Formula  Space group  Functional  Remark  Strongest Raman line above 50 cm⁻¹ in HSE06 [cm⁻¹]
BeIn2S4  I-42m  HSE06  with a line 86% as strong at 209 cm⁻¹  338